At the LAK on r2SCAN geometries level, an In atom (bonded to 5 O; 3.38 Å from the defect) at an O vacancy (charge +2; the missing O was bonded to 1 Ga and 2 Zn; nearest metals Zn at 1.9 Å, Ga at 2.1 Å, Zn at 2.6 Å, Zn at 2.8 Å and Zn at 3.3 Å) in InGaZnO₄ in the amorphous state (remark: such values missed their lab check, which had only other elements; a learned potential made the glass) shows a C_Q (e²qQ/h) of ¹¹⁵In of -173 MHz.